single Mn atom adsorbed on the Cu(111) surface at a biaxial tensile strain of 3% by r2SCAN+rVV10 => d_min(adatom–Cu) at the lowest-energy adsorption site 2.47 Å, height above the topmost atom of the clean surface at the most stable adsorption site 1.94 Å, Bader charge in the most favourable adsorption site 0.55 e, absolute Hirshfeld spin moment of the adatom at its most stable site 4.87 Bohr magnetons, relative energy of the hcp site with respect to the fcc site 0.001 eV